Formula  Space group  Case  Theory  Remark  Result
Si(100)-(2×1) surface made up of H–Si–Si–NH2 dimers with all NH2 groups on one side of the row  -  band of the scissor of NH2 bonded to Si (4 modes per cell) at the reacting site before the step N-H* + MoO2Cl2 → N-MoO2Cl* + HCl, 1.2 nm² cell  DFT-PBEsol  -  harmonic freq. (intensity-weighted avg.) 1501 1/cm
Ge(100)-(2×1) surface made up of H–Ge–Ge–OH dimers with all OH groups on one side of the row  -  loss peak (mostly the Ge-H stretch of GeH bonded to three Ge) in the infrared difference spectrum (after less before, reacting groups only, field normal to the surface, 20 cm-1 line width) of the step O-H* + HfCl4 → O-HfCl3* + HCl, 1.3 nm² cell  r2SCAN+rVV10  the product may have lower forms  band position (harmonic approximation) 2072 1/cm
β-Si3N4(0001) (NH2: 6.0 nm⁻², NH: 6.0 nm⁻²)  -  band of the antisymmetric Si-N stretch of NH bonded to two Si (one mode per cell) at the reacting site after the step N-H* + SiH2I2 → N-SiH2I* + HI, 1.5 nm² cell  rev-vdW-DF2  such values missed their lab check in r2SCAN+rVV10; the product may have lower forms  band position (harmonic approximation) 962 1/cm
clean alpha-Al2O3 (0001)  -  band of the Al-N stretch of N bonded to Al and two C (mixed with the motion of the slab's own bonds; one mode per cell) at the reacting site after the step SiMe3(NMe2) → SiMe3* + NMe2*, 1.4 nm² cell  rev-vdW-DF2  such values missed their lab check in r2SCAN+rVV10; the product may have lower forms  band position (harmonic approximation) 650 1/cm
monoclinic ZrO2  P21/c  Si_Zr defect, charge 0, C1 symmetry, local vibrational mode: the highest of 3, mainly a stretch of O-Si  PBEsol at r2SCAN's lattice  its lab check passed, but had no case like this; the structure may be metastable in r2SCAN  harmonic wavenumber ν̃ 872 1/cm
SiO2(101) (α-cristobalite, 4.9 NH2/nm²)  -  band of the Hf-N stretch of N bonded to two C and Hf (mixed with the rock of CH3 bonded to C; rock of CH3 bonded to N; 2 modes per cell) at the reacting site after the step N-H* + Hf(NEtMe)4 → N-Hf(NEtMe)3* + HNEtMe, 1.6 nm² cell  DFT-PBEsol  such values missed their lab check in r2SCAN+rVV10; one of several forms of this termination; the product may have lower forms  harmonic freq. (intensity-weighted avg.) 552 1/cm
GaN(0001), with OH on three in four of the top Ga atoms and H2O on the rest  -  band of the Ga-O stretch of OH bonded to Ga (mixed with the torsion of OH bonded to Ga; motion of the slab's own bonds; 10 modes per cell), 1.0 nm² cell  r2SCAN+rVV10  the slab has an unscreened polarization field  harmonic freq. (intensity-weighted avg.) 600 1/cm; harmonic wavenumber after deuteration (H → D) 561 1/cm
4H-SiC  P63mc  vacancy of Si next to interstitial H, 4H polytype, charge -2, C1 but nearly Cs symmetry, local vibrational mode: the highest of 3, mainly a stretch of C-H  RPBE at r2SCAN's lattice  -  harmonic wavenumber ν̃ 2922 1/cm
monoclinic HfO2  P21/c  Nb_Hf-H_i pair, charge 0, C1 symmetry, local vibrational mode: the 2nd highest of 3  HSE06 at r2SCAN's lattice  -  harmonic wavenumber ν̃ 1239 1/cm
wurtzite ZnO  P63mc  Li on Zn's site next to interstitial H, charge 0, C3v symmetry, local vibrational mode: the 3rd highest of 5, shared by the defect's Li and H, 2-fold degenerate  RPBE at r2SCAN's lattice  its lab check passed, but had no case like this; may lie within the host's longitudinal optical band  harmonic wavenumber ν̃ 624 1/cm
gaseous InHF2⁻  -  doublet, anion of: difluorohydridoindium  ωB97X-D3(BJ)  -  harmonic vibrational frequency of mode 1 of 6 (ascending order) 146 1/cm; harmonic vibrational frequency of mode 2 of 6 (ascending order) 438 1/cm; harmonic vibrational frequency of mode 3 of 6 (ascending order) 453 1/cm; harmonic vibrational frequency of mode 4 of 6 (ascending order) 460 1/cm; harmonic vibrational frequency of mode 5 of 6 (ascending order) 472 1/cm; harmonic vibrational frequency of mode 6 of 6 (ascending order) 1524 1/cm
InGaZnO4  P2/m  Al_Ga-H_i pair, Ga and Zn ordered in rows, charge +1, C1 but nearly Cs symmetry, local vibrational mode: the 2nd highest of 4, a bend or wag of H across its bond to O  RPBE at r2SCAN's lattice  -  harmonic wavenumber ν̃ 847 1/cm
gaseous MoOCl⁻  -  triplet, anion of: chlorooxomolybdenum  ωB97X-D3(BJ)  a ground state's spin is unsure  harmonic vibrational frequency of mode 1 of 3 (ascending order) 125 1/cm; harmonic vibrational frequency of mode 2 of 3 (ascending order) 341 1/cm; harmonic vibrational frequency of mode 3 of 3 (ascending order) 990 1/cm
gaseous AsClBr2⁺  -  doublet, cation of: dibromochloroarsine  ωB97X-D3(BJ)  -  harmonic vibrational frequency of mode 1 of 6 (ascending order) 100 1/cm; harmonic vibrational frequency of mode 2 of 6 (ascending order) 129 1/cm; harmonic vibrational frequency of mode 3 of 6 (ascending order) 151 1/cm; harmonic vibrational frequency of mode 4 of 6 (ascending order) 312 1/cm; harmonic vibrational frequency of mode 5 of 6 (ascending order) 371 1/cm; harmonic vibrational frequency of mode 6 of 6 (ascending order) 485 1/cm
gaseous ZnF(OH)  -  name: fluoro(hydroxo)zinc  ωB97X-D3(BJ)  -  harmonic vibrational frequency of mode 1 of 6 (ascending order) 162 1/cm; harmonic vibrational frequency of mode 2 of 6 (ascending order) 170 1/cm; harmonic vibrational frequency of mode 3 of 6 (ascending order) 608 1/cm; harmonic vibrational frequency of mode 4 of 6 (ascending order) 752 1/cm; harmonic vibrational frequency of mode 5 of 6 (ascending order) 790 1/cm; harmonic vibrational frequency of mode 6 of 6 (ascending order) 3917 1/cm
2H-WSe2  P63/mmc  O on Se's site next to a vacancy of W, 2H polytype, at the measured lattice, charge 0, Cs symmetry, local vibrational mode: the highest of 4  DFT-r2SCAN  the ground state's spin is unsure  harmonic wavenumber ν̃ 604 1/cm; ¹⁸O-labelled mode wavenumber in the harmonic approximation (label replacing the ¹⁶O of the defect) 572 1/cm
anatase TiO2  I41/amd  interstitial H next to interstitial H, charge +2, C2h symmetry, local vibrational mode: the 3rd highest of 4, shared by the defect's H and H  RPBE at r2SCAN's lattice  -  harmonic wavenumber ν̃ 931 1/cm
gaseous WFCl⁻  -  quartet, anion of: chlorofluorotungsten  ωB97X-D3(BJ)  a ground state's spin is unsure  harmonic vibrational frequency of mode 1 of 4 (ascending order) 44 1/cm; harmonic vibrational frequency of mode 2 of 4 (ascending order) 120 1/cm; harmonic vibrational frequency of mode 3 of 4 (ascending order) 324 1/cm; harmonic vibrational frequency of mode 4 of 4 (ascending order) 574 1/cm
Si0.5Ge0.5(100)-(2×1), with one H on each dimer atom  -  band of the bend of SiH bonded to three Ge (2 modes per cell) at the reacting site before the step Si-H* + HfCl4 → Si-HfCl3* + HCl, 1.2 nm² cell  r2SCAN+rVV10  one random arrangement of the alloy  harmonic freq. (intensity-weighted avg.) 607 1/cm; harmonic wavenumber after deuteration (H → D) 451 1/cm
monoclinic Ga2O3  -  Mg_Ga-H_i pair, charge 0, at a 6-fold site of Ga, C1 symmetry, local vibrational mode: the highest of 2, mainly a stretch of O-H  HSE06 at r2SCAN's lattice  rough, as the stretch pulls hard on its neighbours  harmonic wavenumber ν̃ 3561 1/cm